Calculated properties

Formula, Symmetry, Theory, Remark, Electron effective mass [m_e]
Ba2N6BrCl, "Pm, no. 6", LAK, -, 0.94
Ga3SeS2, Cm, HISS, doubtful, 0.47